First-principles data

With DFT-r2SCAN, we obtain for Y4NiGa3 (Pmm2) an E_form of -0.62 eV per atom.

Calculations on the (331) facet of D03 Mn₃Si with DFT-r2SCAN (remark: perhaps lowered by a distortion) yield a surface energy of 1.78 J m-2.

With r2SCAN+rVV10, we obtain for B₄OsY (Pbam) a mean atomic volume of 10.2 Å³/atom.

With DFT-r2SCAN, we obtain for the (112) surface of W2CoB2 (Immm) a r2SCAN energy change on adsorption of H₂ without dissociation of -0.60 eV.

Calculations on Al₁₈In₁₇P₃₆V (Pm) with DFT-PBEsol yield an E_form of -0.37 eV per atom.

With DFT-r2SCAN, we obtain for MoCr4 (I4/m) a bulk modulus of 124 GPa.

Calculations on the (101̄2) facet of ordered Hf₀.₂₅Zr₀.₇₅N (P3̄m1) with DFT-r2SCAN yield a surface energy of 2.10 J m-2.

With r2SCAN+rVV10, we obtain for the (112̄0) facet of Ga₄HgP₄Se (R3m) a surface energy of 0.81 J m-2.